Computed values

formula  space group  expt.  theory  calculated energy gap [eV]
HfOSe  R-3m, No. 166  -  r²SCAN+rVV10  1.78
Rb₂CaBr₄  I4/mmm, No. 139  -  r²SCAN+rVV10  4.74
Tl2PtI5Cl  Pc  -  HSE06  1.36
BaRh2Zn  R-3m  -  r2SCAN  0.00
LaPt₄Cd  Cmmm, No. 65  -  r2SCAN  0.00
Na2TiCl4  Pbam  -  r²SCAN+U  2.32
LaPdAl  P-62m, No. 189  -  r2SCAN  0.00
PaNSe  P4/nmm, No. 129  -  r2SCAN  0.11
lutetium oxychloride (LuOCl)  R-3m, No. 166  -  GW (G0W0 from r²SCAN)  6.98
BeGa₂O₄  Fd-3m, No. 227  -  HSE06  5.92
manganese(II) hexafluorotitanate (MnTiF₆)  Fm-3m, No. 225  -  r2SCAN  1.92
TlBiSe2  R-3m  -  HSEsol  0.39
copper barium tin sulfide (BaCu₂SnS₄)  Ama2, No. 40  BaCu2SnS4 (P31): band gap = 1.9 eV  r²SCAN+rVV10  1.07
P-gold monobromide  -  -  HSE06  2.50
hexagonal lutetium(III) hydroxide  -  -  r²SCAN+D4  4.33
claudetite II (diarsenic trioxide)  P2₁/c, No. 14  band gap = 4.0 eV (monoclinic)  HSE06  4.45